Computed values

When the vacancy–gallium complex (V_{O}–Ga_{Al}) in θ-aluminum(III) oxide in #12 (charge -1, spin 1/2, on the Al site with 4 O at a mean 1.77 Å and the O site with 3 Al at a mean 1.79 Å, about C1 symmetry, nucleus: O with 4 Al at 1.79 to 2.03 Å, 2.03 Å from the atom with the most spin) is calculated with r2SCAN on HSE06 geometries, the quadrupole coupling eQVzz/h of ¹⁷O is -1.21 MHz and the net spin on the atom (in its Voronoi cell) is 0.053 electrons.
We ran r2SCAN on HSE06 geometries on the hydrogen–nitrogen complex (H_{i}–N_{O}) in o-hafnium(IV) oxide in #29 (charge +1, spin 1/2, on the O site with 3 Hf at a mean 2.10 Å, about C1 symmetry, nucleus: O with 3 Hf at 2.05 to 2.14 Å, 2.88 Å from the atom with the most spin) (remark: this charge is never the stable one; the electron may be partly the host's own) and found that its quadrupole coupling eQVzz/h of ¹⁷O is 1.19 MHz and its net spin on the atom (in its Voronoi cell) is 0.029 electrons.
We ran r2SCAN on HSE06 geometries on Mo on In's site in bixbyite In2O3 in Ia-3 (charge +2, spin 1/2, on the In site with 6 O at a mean 2.19 Å, about C2 symmetry, nucleus: O with 1 Mo at 1.93 Å and 3 In at 2.29 to 2.36 Å, 1.93 Å from the atom with the most spin, mean of 2 alike) and found that its quadrupole coupling eQVzz/h of ¹⁷O is 2.50 MHz and its net spin on the atom (in its Voronoi cell) is 0.050 electrons.
We ran r2SCAN on HSE06 geometries on the silicon–phosphorus complex (Si_{Hf}–P_{Si}) in zircon-type hafnium(IV) silicate (charge 0, spin 1/2, about C1 symmetry, nucleus: O with 1 Si at 1.62 Å and 1 Hf at 2.18 Å, 2.3 Å from the atom with the most spin) and found that its quadrupole coupling eQVzz/h of ¹⁷O is 3.19 MHz and its net spin on the atom (in its Voronoi cell) is 0.071 electrons.
When Nb on Zr's site next to interstitial O in monoclinic ZrO2 in P21/c (charge -2, spin 1/2, about C1 symmetry, nucleus: O with 2 Zr at 2.05 to 2.08 Å and 1 Nb at 2.14 Å, 2.14 Å from the atom with the most spin) is calculated with r2SCAN on HSE06 geometries, the quadrupole coupling eQVzz/h of ¹⁷O is 2.38 MHz and the net spin on the atom (in its Voronoi cell) is 0.015 electrons.
We ran r2SCAN on HSE06 geometries on Ag on Ga's site in beta-Ga2O3 in C2/m (charge +1, spin 1/2, on the Ga site with 6 O at a mean 2.00 Å, about C1 symmetry, nucleus: O with 2 Ga at 1.85 to 1.95 Å and 1 Ag at 2.15 Å, with the most spin) and found that its quadrupole coupling eQVzz/h of ¹⁷O is 6.43 MHz and its net spin on the atom (in its Voronoi cell) is 0.313 electrons.
When Al on Ti's site next to interstitial H in rutile TiO2 in P42/mnm (charge +1, spin 1/2, about C1 symmetry, nucleus: O with 3 Ti at 1.90 to 2.12 Å, 2.73 Å from the atom with the most spin) is calculated with PBEsol on HSE06 geometries (remark: the sign means little, as η is near 1), the quadrupole coupling eQVzz/h of ¹⁷O is -1.14 MHz.
We ran PBEsol on HSE06 geometries on the vacancy–copper complex (V_{O}–Cu_{Zn}) in zinc monoxide (ZnO) (charge 0, spin 1/2, about Cs symmetry, nucleus: O with 4 Zn at 1.97 to 2.01 Å, 3.12 Å from the atom with the most spin) (remark: this charge is never the stable one; not a gapped ground state in this method; the sign means little, as η is near 1) and found that its quadrupole coupling eQVzz/h of ¹⁷O is -0.86 MHz.
When the nitrogen–nitrogen complex (N_{O}–N_{O}) in ordered Hf0.5Zr0.5O2 in #7 (polar orthorhombic phase, Hf and Zr in alternate (001) planes, charge +3, spin 1/2, on the O site with 2 Hf and 1 Zr at a mean 2.11 Å and the O site with 2 Hf and 2 Zr at a mean 2.19 Å, about C1 symmetry, nucleus: O with 2 Zr at 1.97 to 2.15 Å and 1 Hf at 2.09 Å, 3.07 Å from the atom with the most spin) is calculated with HSE06 hybrid DFT (remark: the sign means little, as η is near 1), the quadrupole coupling eQVzz/h of ¹⁷O is 1.10 MHz and the field-gradient asymmetry η is 0.96.
We ran r2SCAN on HSE06 geometries on the germanium–germanium complex (Ge_{Y}–Ge_{Y}) in cubic yttrium sesquioxide in #206 (charge -1, spin 1/2, on the Y site with 6 O at a mean 2.28 Å and the Y site with 6 O at a mean 2.28 Å, about C1 symmetry, nucleus: O with 1 Ge at 1.87 Å and 3 Y at 2.36 to 2.45 Å, 1.87 Å from the atom with the most spin) (remark: this charge is never the stable one) and found that its quadrupole coupling eQVzz/h of ¹⁷O is -4.27 MHz and its net spin on the atom (in its Voronoi cell) is 0.106 electrons.
We ran r2SCAN on HSE06 geometries on the oxygen–hafnium complex (O_{i}–Hf_{La}) in A-type lanthanum sesquioxide (charge +2, spin 1/2, about C1 symmetry, nucleus: O with 1 O at 1.44 Å, 1 Hf at 2.27 Å and 3 La at 2.46 to 3.14 Å, part of the defect, 4.08 Å from the atom with the most spin) and found that its quadrupole coupling eQVzz/h of ¹⁷O is -17.5 MHz and its net spin on the atom (in its Voronoi cell) is 0.007 electrons.
We ran r2SCAN on HSE06 geometries on the vacancy–nitrogen complex (V_{O}–N_{O}) in magnesium monoxide (MgO) (charge +2, spin 1/2, about C2 symmetry, nucleus: O with 6 Mg at 2.09 to 2.12 Å, 3.02 Å from the atom with the most spin, mean of 2 alike) and found that its quadrupole coupling eQVzz/h of ¹⁷O is -0.30 MHz and its net spin on the atom (in its Voronoi cell) is 0.021 electrons.